Calculated properties

TASK gives an O vacancy near the interface of monoclinic ZrO2(001) on amorphous SiO2 (4.9 Å into the amorphous SiO2 from interface 1, at a site bonded to 2 Si) (remark: one site in one model; a metastable level in HSE06; the same calculation in HSE06 missed its lab check) a +2/+1 transition energy with respect to the valence-band top of monoclinic ZrO2 of 1.35 eV and a +1/0 transition energy with respect to the valence-band top of monoclinic ZrO2 of 0.84 eV.